Calculated properties

CaMnSiO5 (space group C2/c, no. 15) by PBE+U => magnetic moment 0.38 Bohr magnetons per atom